First-principles data

crystal, method, central Ni to ligand F bond distance [angstrom], IAO atomic charge at the Ni center [e], Bader charge on the central Ni [e]
gaseous NiF2, PBE0-D3(BJ), 1.699, 1.33, 1.31